At the r²SCAN level, Ge4 Rh1 (P3₁21) shows a cell volume per atom of 17.5 A^3/atom.
According to r²SCAN, Ba2 Mg1 Sr1 (P4/mmm) has a cell volume per atom of 52.3 A^3/atom.